| compound | symmetry | case | experiment | functional | remark | result |
|---|---|---|---|---|---|---|
| Bi2FeAlO6 | R3 | uniaxially strained by -1% along [0001] | - | DFT-PBEsol | not the ground state | volume per atom 11.6 A^3/atom |
| Cd2SeTe | P-4m2 | - | - | PET-OMAD-S (machine-learned potential) | - | Hill-averaged shear modulus GH 13.63 GPa; Young's modulus (Voigt–Reuss–Hill average) 37.14 GPa; C11 69.22 GPa; C12 27.18 GPa; C13 39.07 GPa; C33 55.86 GPa |
| layered perovskite Li2La2Ti3O10 | - | biaxially strained by +2% in the (110) plane | - | PET-OMat-S (machine-learned potential) | - | volume per atom 12.1 A^3/atom |
| ReMn5Pt2 | P4/mmm | - | - | SevenNet-l3i5 (machine-learned potential) | doubtful: it relaxed to a cell whose proportions differ from the given one's by over 8%; without LO-TO splitting | highest Γ-point phonon frequency 210 cm⁻¹ |
| B2 MnPd | Pm-3m | +2% uniaxial strain along [001] | - | DFT-PBEsol | - | magnetization M 0.00 Bohr magnetons per atom |
| GeS | - | two-dimensional crystal, uniaxial ΔL/L0 = -0.8% along the in-plane direction orthogonal to a shortest lattice vector | - | DFT-PBE | - | calculated minimum direct band gap 1.421 eV |
| Hf3Se4Te2 | P-3m1 | - | - | SCAN | doubtful: it includes the strain energy of another functional's geometry | formation energy from the elements -1.26 eV/atom |
| Ba2HgB2O6 | R-3m | - | - | PBE0@PBE | - | calculated band gap 3.94 eV |
| MnCoNi2 | Pmmm | uniaxially strained by -3.6% along [100] | - | WC | - | magnetization M 0.00 Bohr magnetons per atom |
| 10H-SiC | P3m1 | - | SiC (3C, F-43m): smallest direct gap = 6.0 eV (298 K) | TPSS | - | calculated minimum direct band gap 3.219 eV |
| GeCN2O | P2_1 | shear strain of +1.5% between the [100] and [010] directions | - | DFT-PBEsol | - | total energy per atom referenced to zero strain 0.688 meV atom⁻¹; shear stress component 1.536 GPa |
| YGaAl2N4 | C2/m | uniaxially strained by -0.5% along [100] | - | DFT-PBEsol | - | reciprocal of the direction-averaged inverse hole effective mass 0.440 mₑ; total energy per atom referenced to zero strain 0.344 meV atom⁻¹; uniaxial normal stress (compression negative) -2.039 GPa |
| ordered Sn0.25Ge0.75O2 | P2 | uniaxially strained by +1% along [001] | - | DFT-r2SCAN | - | total energy per atom referenced to zero strain 0.946 meV atom⁻¹; uniaxial normal stress (compression negative) 3.381 GPa |
| ZrGeTe | P4/nmm | uniaxially strained by +2.4% along [001] | - | PET-OMat-S+D3(BJ) (machine-learned potential) | without LO-TO splitting | highest Γ-point phonon frequency 233 cm⁻¹ |
| ordered Co2In0.5Ga0.5 | P-6m2 | - | - | PET-OMat-S (machine-learned potential) | - | volume per atom 13.0 A^3/atom |
| Ti3VC2N2 | Cm | biaxially strained by -2.4% in the (001) plane | - | DFT-PBEsol | - | distance from vanadium to the furthest atom in its first coordination sphere 2.153 Å; strain perpendicular to the (001) plane 1.375 % |